We ran r2SCAN+rVV10 on a t-HfO2 (101) slab in vacuum (P42/nmc, 6 cation layers) (indexed on a 3.6 × 3.6 × 5.2 Å cell, with 2 H2O taken up on each face, doped with 2 Y for Hf and 1 O vacancy per 45 Å² cell, dopants in the second cation layer at the face with the lower vacuum level before doping) (remark: not checked against measurements) and found that its solution energy E_sol with respect to C-type Y2O3 and monoclinic HfO2 is -0.382 eV per Y.

When an unsupported 6-cation-layer (001) slab cleaved from ferroelectric o-Hf0.5Zr0.5O2 (Pca21) (polar axis c, Hf and Zr in alternate planes, 1×2 cell, with 2 × (OH⁻ added on the positive face and H⁺ added on the negative face), doped with 1 Y for Hf and 1 interstitial H per 53 Å² cell, dopants in the middle layers) is calculated with r2SCAN on r2SCAN+rVV10 geometries (remark: not checked against measurements), the E_sol relative to bixbyite Y2O3 and H2O (taken up) and monoclinic HfO2 (given off) is -0.039 eV per Y.